compound  space group  case  functional  remark  ΔHf [eV atom⁻¹]
Li2Sr2CTe  Pmn21  -  LDA  doubtful: it includes the strain energy of another functional's geometry  -0.36
NaLi3Nb4O12  R3  -  PBE  -  -2.58
Hf3TiC4  R-3m  -  SevenNet-l3i5 (machine-learned potential)  -  -0.95
Hf2Nb2Mo2C5  Cm  -  PBE  doubtful: it includes the strain energy of another functional's geometry  -0.58
GaAlSbAs  Cm  -  SevenNet-0+D3(BJ) (machine-learned potential)  -  -0.24
Sb4Se3Te3  Pm  sheet, 1 layer  MACE-MPA-0+D3(BJ) (machine-learned potential)  -  -0.13
In2GaAl3SbAs5  Cm  -  PBEsol  -  -0.27
InGa3Se4  P21/m  2D slab, 1-layer slab  PET-OMAD-S+D3(BJ) (machine-learned potential)  -  -0.39